r2SCAN+rVV10 gives the point defect Ge_Ag in AgNCO (space group P2_1/m, monoclinic) (on 1 of 8 sublattice sites) a net spin moment of the cell of 1 μB and a largest spin moment on one atom of 0.132 μB.